r2SCAN + T-matrix and Boltzmann transport run on 4H-carborundum, interstitial B (Bᵢ), 4H polytype, charge +3, no free-carrier scattering, 1e20 defects/cm³ (remark: this method missed its lab check on dopants that give free carriers; the defect's scattering is probably a little low) finished: ⟨τ_ph-def⁻¹⟩ at 2 THz = 0.026 ns⁻¹, ⟨τ_ph-def⁻¹⟩ at 3 THz = 0.15 ns⁻¹, ⟨τ_ph-def⁻¹⟩ at 4 THz = 0.60 ns⁻¹, ⟨τ_ph-def⁻¹⟩ at 6 THz = 5.1 ns⁻¹, ⟨τ_ph-def⁻¹⟩ at 8 THz = 58 ns⁻¹, ⟨τ_ph-def⁻¹⟩ at 12 THz = 170 ns⁻¹